PBE0-D3(BJ) run on gaseous CrCl2 finished: Cr-L bond length (L bound through Cl) = 2.167 Å, partial charge on the central Cr from IAO population analysis = 1.08 e, Bader charge of the central Cr atom = 1.27 e